First-principles data

| formula | symmetry | case | method | longitudinal wave velocity of the polycrystalline aggregate [km/s] | transverse acoustic velocity v_T in polycrystalline form [km/s] | Debye temperature from elastic wave velocities [K] | experiment |
|---|---|---|---|---|---|---|---|
| ZrNi3 | Pm-3m | - | SevenNet-l3i5 (machine-learned potential) | 5.709 | 2.683 | 380.9 | - |
| L12 Cu3Ag | Pm-3m | - | PET-OMat-S (machine-learned potential) | 4.329 | 2.026 | 286.6 | - |
| lonsdaleite (C) | - | - | LDA | 18.23 | 12.33 | 2262 | C (diamond, Fd-3m): longitudinal speed of sound = 18000 m/s, transverse speed of sound = 12.3 km/s (derived from measured elastic constants), Debye temperature = 1860 K (approximate value) |
| KAgGeF6 | F-43m | - | PET-MAD-S 1.6 (machine-learned potential) | 4.203 | 1.883 | 248.6 | - |
| diamond cubic Si | - | - | SCC-DFTB (tight binding) | 8.869 | 5.198 | 628.6 | longitudinal speed of sound = 9 km/s (cubic), transverse speed of sound = 5.84 km/s (approximate, anisotropic), Debye temperature = 625 K (approximate value) |
| SrCd3O4 | Pm-3m | on the lattice of SrEu3O4 | GGA-PBE | 3.946 | 2.203 | 286.5 | - |
| L12 Pd3Au | Pm-3m | - | PET-OMAD-S (machine-learned potential) | 3.996 | 1.680 | 228.7 | - |
| vacancy-ordered double perovskite Rb2SeBr6 | Fm-3m | - | MACE-MPA-0 (machine-learned potential) | 2.147 | 1.142 | 115.2 | - |
| Ca3VO4 | Pm-3m | - | GGA-PBEsol | 7.941 | 4.739 | 674.9 | - |